Ga$_2$Si$_2$O$_7$ in No. 227, at 6 GPa; DFT (r2SCAN); orientationally averaged effective hole mass (harmonic average): 1.476 m_0